Computed values

Within r2SCAN meta-GGA, TiPS (Immm, orthorhombic) is found to have an average DOS within approximately ±0.2 eV of the Fermi level of 0.169 states/eV per atom.
Within MACE-MPA-0 (machine-learned potential), V2Cu5Pd (C222) (remark: not the ground state) is found to have a modulus of rigidity (Hill average) of 54.36 GPa, a polycrystalline Young's modulus (Hill) of 144.0 GPa, a largest normal-mode wavenumber at the simulation cell's Brillouin-zone center of 224.3 1/cm, a VRH Poisson's ratio of 0.325, a vL (polycrystal) of 5.006 km/s and an isotropic aggregate VS of 2.551 km/s.
LiAuP2 (C2/m, monoclinic) was studied in PET-MAD-S 1.6 (machine-learned potential), where its modulus of rigidity (Hill average) equals 27.58 GPa, its polycrystalline Young's modulus (Hill) equals 68.27 GPa, its VRH Poisson's ratio equals 0.238, its vL (polycrystal) equals 3.718 km/s, its isotropic aggregate VS equals 2.181 km/s and its θD from the mean sound velocity equals 269.6 K.
Within PET-OMat-S (machine-learned potential), ZrTiZn4 (F-43m) (+2.25% biaxial strain in the (001) plane, other dimensions held) is found to have a lowest ω_opt(Γ) (< 0 if imaginary) of 88.60 1/cm.
L1₁-ordered PtCu was studied in optB88-vdW, where its volume equals 14.1 A^3/atom.
Within HISS+SOC, TiMo3Si2C6 (P3m1) (+1.5% uniaxial strain along [0001], other dimensions held) is found to have an average DOS within approximately ±0.4 eV of the Fermi level of 0.279 states/eV per atom, an E_strain of 3.735 meV/atom and a uniaxial stress (tension positive) of 6.565 GPa.
GaAl2B2N5 (Cm, monoclinic) (+1.8% [001]/[010] shear strain) was studied in B3LYP, where its calculated E_gap equals 4.95 eV.
NiPd2In3 (P-3m1, trigonal) was studied in r2SCAN meta-GGA, where its enthalpy of formation equals -0.39 eV/atom.
Within HSE06 hybrid DFT, ε-FeSi (P213) is found to have a volume of 10.5 A^3/atom.
Sr2PtPd3 (R-3m) (+1.6% biaxial strain in the (10-10) plane, other dimensions held) was studied in PET-MAD-S 1.6 (machine-learned potential) (remark: without LO-TO splitting), where its highest Γ-point phonon frequency equals 194 1/cm.
Cd2HgO3 (R-3m, rhombohedral) was studied in SevenNet-0 (machine-learned potential), where its modulus of rigidity (Hill average) equals 16.14 GPa, its polycrystalline Young's modulus (Hill) equals 45.87 GPa, its second-order elastic constant C11 equals 117.1 GPa, its second-order elastic constant C12 equals 66.10 GPa, its second-order elastic constant C13 equals 80.74 GPa and its second-order elastic constant C33 equals 224.8 GPa.
Within DFT-LDA, 3R-molybdenum disulfide (R3m, rhombohedral) (-2% [1-100] uniaxial strain) is found to have an E_strain of 5.041 meV/atom and a uniaxial stress (tension positive) of -4.835 GPa.
As measured, InSe (phase not stated) has a band gap of 1.2 eV (approximate). InSe (Pnnm) was studied in DFT (PBEsol) (remark: doubtful: it relaxed to a cell whose proportions differ from the given one's by over 8%), where its calculated E_gap equals 0.23 eV.
Within HSE06 hybrid DFT, ZrAl2Si (I-4m2, tetragonal) is found to have a calculated E_gap of 0.00 eV.
Zr2PtPdAl2 (P-6m2, hexagonal) was studied in mBEEF, where its average DOS within approximately ±0.2 eV of the Fermi level equals 0.518 states/eV per atom.
Within SevenNet-l3i5 (machine-learned potential), Hf2Zr3NbN6 (P-62m, hexagonal) is found to have a second-order elastic constant C44 of 126.5 GPa, a VRH Poisson's ratio of 0.290, a vL (polycrystal) of 6.900 km/s, an isotropic aggregate VS of 3.755 km/s and a θD from the mean sound velocity of 547.5 K.